Calculated properties

## Tm₂Co₃Si₅ [C2/c]
r2SCAN results
remark: 4f levels left out
computed E_g: 0.00 eV

## Ba₂Ni₂Al [C2/c]
r2SCAN results
Ba-5d N(E_F) per eV per Ba atom: 0.40
Ni-3d N(E_F) per eV per Ni atom: 0.48
Al-3p N(E_F) per eV per Al atom: 0.58

## RuAuZn₂ [P4/mmm]
r2SCAN results
Fermi-level DOS including spin-orbit effects: 0.58 per eV per atom

## freieslebenite (AgPbSbS₃)
r2SCAN results
NN Sb–S separation: 2.44 angstrom
NN Ag–S separation: 2.51 angstrom
NN Pb–S separation: 2.84 angstrom